We ran DFT-r2SCAN on V2CaSiO6 [C2] and found that its magnetization M is 0.40 μ_B/atom.